Simulation summary

PET-OMat-S (machine-learned potential) run on tetragonal CoPtNi [I4mm] (remark: without LO-TO splitting) finished: highest phonon wavenumber at q = 0 (without LO–TO splitting) = 257 cm-1